Computed values

intermetallic Ni2Cu (space group No. 164), biaxially strained by +1.5% in the (0001) plane by DFT (PBEsol) => a-axis lattice constant 2.502 angstrom, lattice parameter c 6.015 angstrom, calculated density 9.213 g/cm3, average nearest-neighbor distance 2.452 angstrom, minimum first-shell coordination distance d_min of Ni 2.433 angstrom, maximum first-shell bond length around nickel 2.502 angstrom
Si3Ge6C (space group No. 160), -2% uniaxial strain parallel to [0001] by r2SCAN meta-GGA => a-axis lattice constant 3.839 angstrom, lattice parameter c 45.94 angstrom, calculated density 4.521 g/cm3, average nearest-neighbor distance 2.260 angstrom, minimum first-shell coordination distance d_min of Ge 2.287 angstrom, maximum first-shell bond length around germanium 2.421 angstrom